{"compound": "amorphous SiO2 slab bearing 4.1 OH per square nanometer of surface", "system": "band of the O-H stretch of hydrogen-bonded OH bonded to Si (one mode per cell) at the reacting site before the step O-H* + O-Hf(OMe)3* → (O)2Hf(OMe)2* + MeOH (earlier: Hf(OMe)4 monomer binds at O-H and loses OMe as MeOH), cell area 1.5 nm²", "method": "rev-vdW-DF2", "remark": "such values missed their lab check in r2SCAN+rVV10; one small patch, and a learned potential made the glass", "ν̃_harm [cm⁻¹]": 3121}